DFT results

AuSiP [R3m] by r2SCAN -> shear modulus 43 GPa, Young's modulus 110 GPa